Rb3AsO4 in Pnma, (011) surface, ending in Rb over RbO | r2SCAN | surface energy: 0.28 J/m²
Na6MgS4 in P63mc, self-trapped electron | r2SCAN (remark: no self-trapped carrier was found) | trapping energy: 0.00 eV
GaP₀.₉₂₃N₀.₀₇₇ in F4̄3m, No. 216, substitutionally disordered alloy | HSE06 | calculated band gap: 1.92 eV
La3Si3Cl2 in C2/m, (100) surface, ending in Cl over Cl | r²SCAN+rVV10 | surface energy: 0.70 J/m²
TaAgAu(100) in P4/nmm, No. 129, top layer a half-occupied layer of TaAgAu, then TaAgAu | r2SCAN | work function: 4.38 eV
CsErZnSe₃ in Cmcm, No. 63, vacancy on the zinc sublattice (V_Zn) | HSE06 (remark: 4f levels left out) | transition level above valence band (+2/0): 0.27 eV | transition level below conduction band (+2/0): 2.78 eV | transition level above valence band (0/-2): 0.93 eV | transition level below conduction band (0/-2): 2.12 eV
C₇H₃AgN₂O₆(011) in P2₁/c, No. 14, top layer O (out of CO₂), then O (out of C₃O₂), N, O, CH, H, CON, C, H, C₃O (out of C₃O₂), CO (out of CO₂) and CNH, from the bulk band edges | HSE06 | ionization potential: 7.61 eV
HfPdGa in P-62c, (11-22) surface, ending in Pd over Ga and, on the other side, ending in Pd over HfPd | r2SCAN | mean surface energy: 1.71 J/m² | mean tensile surface stress averaged over directions: 1.8 N/m